- Mn at the Σ9 (114)[1-10] symmetric tilt grain boundary in fcc Rh, substituting for Rh 1.1 Å from the boundary plane, one solute atom per 1.23 nm²: DFT-r2SCAN (remark: this method missed its lab check) segregation energy from a substitutional site in bulk Rh (negative if bound) -0.17 eV